Simulation summary

Si3N4 in non-crystalline form, one Ne atom, deepest energy well in a single cell, centered 2.7 Å from the closest atom of the undisturbed matrix, with a closest contact of 2.72 Å between Ne and N; rev-vdW-DF2 on r²SCAN+rVV10 geometries (remark: not checked against measurements; a learned potential made the glass); solution energy (from the free gas, negative if bound) 0.20 eV
gallium-doped SiGe (F-43m) with a dopant concentration of 7.3×10²⁰ atoms/cm³ (3.12% of the silicon replaced), ordered alloy, periodic dopants in charge state q = 0, undoped lattice parameters from r2SCAN, w/o SOC; LAK on r²SCAN geometries (remark: the same calculation in HSE06 missed its lab check); theoretical change in the band gap on doping (between the host-like band edges) -0.066 eV
amorphous Al2O3 with 7.2 OH/nm², reaction O-H* + MoOCl4 → O-MoOCl3* + HCl, cell footprint 1.11 nm²; r²SCAN+rVV10 (remark: not checked against measurements; one patch of a glass that a learned potential made; other bonds change too; the slab has a lower form); reaction energy (from the separated reactants to the adsorbed products) -1.69 eV; reaction energy (from the separated reactants to the separated products) -1.16 eV; desorption energy of the gaseous product 0.53 eV
amorphous phase of In-Ga-Zn-O with 3:1:1 cation stoichiometry, Ga atom (bonded to 4 O; 3.81 Å from the defect) at interstitial H (charge -1; as a hydroxyl; nearest metals Zn at 2.3 Å, Zn at 2.5 Å, In at 2.5 Å, In at 2.8 Å and Ga at 3.0 Å); LAK on r²SCAN geometries (remark: such values missed their lab check; a learned potential made the glass; metals trap two of the electrons, and in HSE06 such forms are almost never as stable as charge +1; includes a lasting rearrangement of the glass); quadrupole coupling C_Q of ⁷¹Ga -9.9 MHz
B-niobium(V) oxide (C2/c); optB88-vdW//rev-vdW-DF2 (remark: not checked against measurements; has imaginary modes); harmonic free energy of formation at 200 °C (from solid Nb and O2 gas at 1 bar) -2.575 eV/atom; harmonic free energy of formation at 300 °C (from solid Nb and O2 gas at 1 bar) -2.510 eV/atom; harmonic free energy of formation at 400 °C (from solid Nb and O2 gas at 1 bar) -2.445 eV/atom
Zn-Si co-doped wurtzite AlN with 16.7% Zn and 16.7% Si on the cation sites, (0001) growth plane, -2% biaxial strain, one quasi-random Al32Zn8Si8N48 simulation cell, free of domain walls; DFT-PBEsol (remark: not checked against measurements); elastic constant C11 394 GPa; elastic constant C12 161 GPa; elastic constant C13 111 GPa; elastic constant C33 414 GPa; elastic constant C44 94 GPa
Ru (0001), bare, reaction [C4H10O3P]H* + Ru(EtCp)(dmpd) → [C4H10O3P]Ru(EtCp)* + Hdmpd (Ru(EtCp)(dmpd) = (2,4-dimethylpentadienyl)(ethylcyclopentadienyl)ruthenium) at a full inhibitor layer of butylphosphonic acid (bound by BuPO3H2 → PC4H10O3* + ½ H2; 5.7 per nm²), cell footprint 1.57 nm²; rev-vdW-DF2//r²SCAN+rVV10 (remark: not checked against measurements; from a constrained structure, not a true saddle; the reference layer relaxed to a lower form); transition-state energy (relative to the separated reactants) 6.86 eV; activation barrier (from the adsorbed state) 7.39 eV
the reaction CH3CHO* → CH3CO* + H* on Si-terminated CoSi2(111); RPBE//rev-vdW-DF2 (remark: not checked against measurements); reaction energy (each species adsorbed separately) -0.28 eV
InGaZnO4 (amorphous, low density, 4.75 g/cm³), O atom (bonded to 1 In, 1 Ga and 1 Zn; 3.99 Å from the defect) at interstitial H (charge +1; as a hydroxyl; nearest metals Ga at 2.4 Å, Ga at 2.6 Å, Zn at 2.7 Å, Zn at 2.9 Å and In at 3.2 Å); HSE06 on r²SCAN geometries (remark: such values missed their lab check; a learned potential made the glass); quadrupole coupling C_Q of ¹⁷O 4.56 MHz
clean NiSi(010) (Pnma setting, b the shortest axis), surface Si atom (bonded to 4 Ni and Si, and to Si of the adsorbate; 0.1 Å above the adsorbate-free surface's top heavy atom) beside intact adsorbed SiCl4, adsorbed at an areal density of 0.89/nm²; r²SCAN ΔSCF on r²SCAN+rVV10 geometries (remark: its lab check passed, but had no case like this; the thin slab distorts; the surface is metastable, as it has a lower form; at best metastable, as a reacted form is lower); core-level Si 2p3/2 binding energy (from the Fermi level, calibrated to one measured line) 99.27 eV; core-level Si 2p3/2 binding-energy shift (relative to the substrate's own line) -0.30 eV; initial-state part of the Si 2p3/2 shift (relative to the substrate's own line) -0.31 eV; final-state (screening) part of the Si 2p3/2 shift (relative to the substrate's own line) 0.01 eV
niobium monosulfide (P-6m2), single-crystalline, specularity parameter p = 0, average over crystal orientations; r²SCAN + SOC + a Boltzmann size-effect model (remark: not checked against measurements; its bulk resistivity comes from a calculation that missed its lab check); square-wire resistivity at 295 K (5 nm wide) 36.7 μΩ cm; square-wire resistivity at 295 K (10 nm wide) 27.9 μΩ cm; square-wire resistivity at 295 K (20 nm wide) 23.7 μΩ cm; square-wire resistivity at 295 K (50 nm wide) 21.3 μΩ cm
silicon carbide (P63mc), Si PKA, 4H polytype, PKA on one of the inequivalent sites, coordinated by 4 C, 192-atom supercell at 0 K, recoil direction about 3° from [10-10] and 17° from the direction to a bonded neighbor, impact parameter 0.5 Å with the C atom 1.8 Å ahead; r²SCAN molecular dynamics; greatest kinetic energy of any other atom (after a recoil of 29.7 eV) 13.5 eV
hydroxylated (-111) face of monoclinic-phase ZrO2 bearing 4.5 bridging OH groups per square nanometer, surface O atom (bonded to H and Zr, and to Cl of the adsorbate; 0.8 Å above the adsorbate-free surface's top heavy atom) beside reacted ClF3 (split into ClF (on O) and 2 × F (on Zr)), adsorbed at an areal density of 0.75/nm²; r²SCAN ΔSCF on r²SCAN+rVV10 geometries (remark: its lab check passed, but had no case like this; other products may be lower); initial-state part of the O 1s shift (relative to the substrate's own line) 3.16 eV
gas-phase reaction SnCl3(OtBu) → SnCl3(OH) + Me2C=CH2; transition-state theory on PBE0-D3(BJ) (remark: not checked against measurements); log10 of the high-pressure rate constant in s⁻¹ (200 °C) -8.4; log10 of the high-pressure rate constant in s⁻¹ (300 °C) -4.5; log10 of the high-pressure rate constant in s⁻¹ (400 °C) -1.7
surface reaction CHOH_ads → COH_ads + H_ads on single-crystal Ni(111); harmonic transition-state theory on RPBE//rev-vdW-DF2; log10 of the forward rate constant in s⁻¹ (200 °C) 12.5; log10 of the forward rate constant in s⁻¹ (300 °C) 12.6; log10 of the forward rate constant in s⁻¹ (400 °C) 12.7; log10 of the backward rate constant in s⁻¹ (300 °C, per site at unit coverages) 5.6
gaseous P(iPr)Cl2; PBE0-D3(BJ); dipole moment 2.46 D; HOMO energy -7.32 eV; theoretical HOMO-LUMO gap 6.42 eV; zero-point energy 256.9 kJ/mol; standard entropy at 298 K 381 J/(mol K); harmonic wavenumber of the strongest infrared band 510 cm-1
surface reaction CH2CH2OH_ads → CH2CHOH_ads + H_ads on single-crystal Ir(111); harmonic transition-state theory on r²SCAN+rVV10//rev-vdW-DF2 (remark: the same calculation in rev-vdW-DF2 missed its lab check on barriers); log10 of the forward rate constant in s⁻¹ (200 °C) 8.1; log10 of the forward rate constant in s⁻¹ (300 °C) 9.1; log10 of the forward rate constant in s⁻¹ (400 °C) 9.8; log10 of the backward rate constant in s⁻¹ (300 °C, per site at unit coverages) 5.7
RbGa7 (R-3m), r2SCAN-optimized geometry; r²SCAN + SOC; product ρλ of resistivity and mean free path (constant mean free path, along a) 35.5 ×10⁻¹⁶ Ω m²; product ρλ of resistivity and mean free path (constant mean free path, along c) 237 ×10⁻¹⁶ Ω m²; product ρλ of resistivity and mean free path (constant mean free path, from the conductivity's mean over directions) 49.5 ×10⁻¹⁶ Ω m²
oxygen vacancy near the HfO2/Si(001) interface, 6.6 Å into the amorphous HfO2 from interface 2, the lower (001) face of Si against HfO2, at a site bonded to 3 Hf, Fermi level at the VBM of Si, against O2 molecules; hybrid DFT (HSE06) (remark: one site in one model; not checked against measurements); formation energy (charge +1) 5.10 eV; formation energy (charge 0) 6.21 eV
a-In-Ga-O (cation ratio In:Ga = 1:2), O atom (bonded to 2 In and 2 Ga at 1.96 to 2.18 Å), defect-free quenched configuration #1; r²SCAN with semicore states (remark: such values missed their lab check; a learned potential made the glass); quadrupole coupling C_Q of ¹⁷O -3.30 MHz
shorted MIM capacitor with a wurtzite Al0.67Sc0.33N(0001) dielectric and Pt(111) electrodes, 8 cation planes thick, ordered alloy with zigzag chains of the rarer cation, fcc Pt strained to fit the film, abrupt single-domain model, with 1/3 N added for each outermost cation at its top interface, polarized away from the top interface, at the interface that the polarization points away from; r²SCAN+rVV10 (remark: not checked against measurements); areal density of N-N bonds 3.6 per nm²; shortest length of N-N bonds 1.36 Å; mean length of N-N bonds 1.36 Å
α-quartz SiO2 (P3221), B on Si's site next to C on O's site, charge 0, C1 symmetry, atom: the defect's C, with 1 O, 1 B and 1 Si as neighbours; DFT (r2SCAN); single-atom (Einstein) wavenumber (stiffest axis, with all other atoms held) 970 cm-1; single-atom (Einstein) wavenumber (middle axis, with all other atoms held) 912 cm-1; single-atom (Einstein) wavenumber (softest axis, with all other atoms held) 431 cm-1
the reaction Al(C2H5)2F* → Al(C2H5)2* + F* on Al-terminated RuAl(100); RPBE//rev-vdW-DF2 (remark: this method puts whole depositions too far uphill); reaction energy (each species adsorbed separately) 0.61 eV
indium(III) arsenide (F-43m), S_As at the (111) intrinsic stacking fault, net charge +1, measured from its energy in the bulk on whichever side of the polar fault is lower in energy; PBEsol on rescaled r²SCAN geometries (VASP) (remark: not checked against measurements; uncertain by about 0.005 eV from the potential step across the fault); site energy (0.4 Å from the fault's middle towards the anion face, in hexagonal stacking) -0.003 eV; site energy (3.1 Å from the fault's middle towards the cation face, in hexagonal stacking) -0.009 eV
solution-phase oxidation by HO2⁻ of the Si–Si linkage in Si(OH)2F–SiH3 (a cluster mimicking silicon, with water as solvent), 3 extra explicit H2O, [etchant] = 1 M, multistep oxidation pathway; ωB97M-V/SMD//B3LYP-D4 (remark: this method missed its lab check); electronic energy of the reactant complex relative to the separated reactants -86.5 kJ/mol; electronic energy of the first transition state relative to the separated reactants (Si-O forms) -65.7 kJ/mol; electronic energy of the intermediate relative to the separated reactants (adduct) -101.0 kJ/mol; electronic energy of the second transition state relative to the separated reactants (Si-O forms, Si-Si breaks, O-O breaks and H transfer) -60.9 kJ/mol; electronic energy of the product complex relative to the separated reactants -637.1 kJ/mol
gas-phase protolysis SiH3N(CH3)2 + N2H4 → SiH2(N(CH3)2)(NHNH2) + H2; ωB97M-V//ωB97X-D3(BJ); Eckart tunneling factor at the highest transition state (100 °C) 5.2; Eckart tunneling factor at the highest transition state (200 °C) 2.5; Eckart tunneling factor at the highest transition state (300 °C) 1.8; Eckart tunneling factor at the highest transition state (400 °C) 1.5
gas-phase reaction Ge(OAc)2 → Ge(OAc) + OAc; a collision-limit estimate on PBE0-D3(BJ) (remark: not checked against measurements); log10 of an upper bound on the high-pressure rate constant in s⁻¹ (200 °C) -22.7; log10 of an upper bound on the high-pressure rate constant in s⁻¹ (300 °C) -15.3; log10 of an upper bound on the high-pressure rate constant in s⁻¹ (400 °C) -10.1
a single Cu adatom at a B step (with a triangular microfacet), with Bi in every second site of its edge, of Cu(111); r²SCAN+rVV10 (remark: the adatom is metastable, as it's lower once it enters or rearranges the surface; the adatom is partly embedded, or the surface buckles under it; the added element's arrangement is assumed); distance to the nearest Cu atom (at the step's foot) 2.38 Å; Bader charge (at the step's foot) 0.01 e; magnitude of its Hirshfeld spin moment (at the step's foot) 0.00 μB
overlayer of OH on Si-terminated NbSi2(10-12), 1.53 nm² of surface per periodic cell; rev-vdW-DF2 (remark: lies above a mixture of thinner and denser layers in rev-vdW-DF2); work function (5.9 per nm²) 4.03 eV; mean Bader charge per adsorbate (5.9 per nm²) -0.80 e
a-In-Zn-O (cation ratio In:Zn = 5:1), In atom (bonded to 5 O; 2.82 Å from the defect) at interstitial H (charge +1; as a hydroxyl; nearest metals In at 2.6 Å, In at 2.7 Å, In at 2.7 Å, In at 2.8 Å and In at 3.0 Å); LAK on r²SCAN geometries (remark: such values missed their lab check, which had only other elements; a learned potential made the glass); quadrupole coupling C_Q of ¹¹⁵In -186 MHz
Ca-substituted polar orthorhombic Hf0.5Zr0.5O2 with Ca on 3.12% of cation sites and 1.56% of the O sites vacant to compensate it, (001) thin film under -3% epitaxial strain, equal biaxial, one Zr16Hf15CaO63 SQS supercell, single-domain, Cartesian 1 along the longest lattice vector of the polar cell, 3 along +P with fluorite as the zero of polarization; DFT (LDA) (remark: not checked against measurements; functionals disagree widely); piezoelectric constant d33,f of a clamped film (along its normal) -1.52 pm/V
Hf0.5Zr0.5O2 in the monoclinic P21/c phase with cation-site fractions of 6.25% Y and 3.12% Ti and a compensating O-site vacancy fraction of 1.56%, zero pressure, one Zr15Hf14Y2TiO63 SQS; r²SCAN+rVV10 (remark: not checked against measurements); energy relative to the polar Pca21 phase -34.3 meV per formula unit